crystal & symmetry & theory & ΔE_f [eV per atom] \\
\hline
hexagonal Ru6CaSiP3 & P-6m2 & r2SCAN & -0.69 \\
hexagonal Cu2La & P6/mmm & r2SCAN & -0.20 \\
half-Heusler ErNiSb & F-43m & r2SCAN & -1.02 \\
Co2B & I4/mcm & r2SCAN & -0.18 \\